Crystal	Case	Functional	Remark	Quadrupole coupling C_Q of ⁷¹Ga [MHz]	Field-gradient asymmetry η
amorphous InGaZnO4 (cooled at 270 K/ps)	Ga atom (bonded to 4 O; to 5 O without the defect; 2.10 Å from the defect) at an O vacancy (charge +2; the missing O was bonded to 1 In and 2 Ga; nearest metals Ga at 2.1 Å, In at 2.2 Å, Ga at 2.4 Å, Zn at 3.0 Å and Ga at 3.0 Å)	r2SCAN	such values missed their lab check; a learned potential made the glass; includes a lasting rearrangement of the glass	-17.1	0.47